First-principles data

Within DFT-r2SCAN, ThCr4Al8 (I4/mmm) is found to have a number of 3p electrons per aluminum atom in filled states of 2.2 and a band center ε_3p − EF of occupied Al states of -3.71 eV.
C24H24N2O8 (P-1, triclinic) was studied in r2SCAN+rVV10, where its number of 2p electrons per nitrogen atom in filled states equals 3.9 and its barycentre of the filled part of the N 2p band referenced to the valence band edge Ev equals -7.13 eV.